Crystal	Case	Method	Computed band-gap energy [eV]
AgFeZr4	(110) film, about 9 Å thick, with Ta for the outermost Zr	HSE06	0.00